Simulation summary

A sheet of Sn2SSe3 was studied in GGA-PBE, where its average nearest-neighbor distance equals 2.686 angstrom, its z$_{max}$ − z$_{min}$ of the atomic positions equals 3.325 angstrom, its lattice parameter along the a axis equals 3.829 angstrom, its lattice constant b equals 13.24 angstrom and its average Sn-site bond length (6 nearest neighbors) equals 2.708 angstrom.